Computed values

With r²SCAN, we obtain for the (10-10) surface of Hf3PdNi2Al3 (space group P-62m) (12.0 Å film) a surface energy of 2.38 J m-2.

Calculations on the (10-10) surface of NiAs-type BaO (space group P63/mmc) (16.2 Å film) with HISS (remark: doubtful: it includes the strain energy of another functional's geometry) yield a surface energy of 0.69 J m-2.

Calculations on orthorhombic ScInN2 (space group Pmc21) with HSE06 yield a volume of 14.8 Å^3/atom.

Calculations on tetragonal TiCoAgAl(110) surface (space group P4mm) (16.1 Å film) with HSE06 yield a vacuum work function of 4.14 eV.

Calculations on P substituting for As in BaGe2As2 (space group P42mc) (6.25% P) with HSE06 yield a lattice parameter a of 7.835 Å, a cell length c of 8.695 Å, an average distance from the dopant site to its 2 nearest neighbors of 2.331 Å and a ΔV_atom/V_atom of -0.514 %.

With v2-sregTM, we obtain for tetragonal Ti2MnIn (space group P4/mmm) a density of states within about 0.4 eV of the Fermi energy of 0.564 states/eV per atom.

With MACE-MPA-0 (machine-learned potential), we obtain for SrZn2 (space group P63/mmc) a ΔE_f of -0.20 eV/atom.

With PBEsol, we obtain for a neutral O vacancy (site 7 of 8) in NiTeO2 (space group P1) (32-atom cell, from the pure elements) (remark: doubtful) a formation energy E_f of 2.16 eV.

Calculations on the (010) surface of CsBC2F8 (space group P21/m) (3.8 Å film) with PBEsol yield an electron affinity of 1.30 eV.

Calculations on a B_{C} center (site 6 of 6) in rhombohedral Sn2Si5C6Ge (space group R3m) (16.7% B) with PBEsol yield a density of states within about 0.4 eV of the Fermi energy of 0.140 states/eV per atom.

With HISS, we obtain for monoclinic CrPtNi3(100) surface (space group C2/m) (19.0 Å film) a vacuum work function of 4.44 eV.

Calculations on a neutral V_{P} center in pyrite-type platinum diphosphide (space group Pa-3) (24-atom cell) with LDA (remark: doubtful: the moment doesn't fit the electron count, so bands are partly filled on this k-mesh) yield a total spin moment m_s of the cell of 0.632 μ_B and a largest on-site spin moment of 0.148 μ_B.